{"formula": "cubic strontium monoaluminate", "sg": "Fd-3m", "xc": "mTASK", "mean electron mass [m_e]": 0.39}
{"formula": "Mg3Sb2O8", "sg": "R-3m", "xc": "TASK", "mean electron mass [m_e]": 0.41}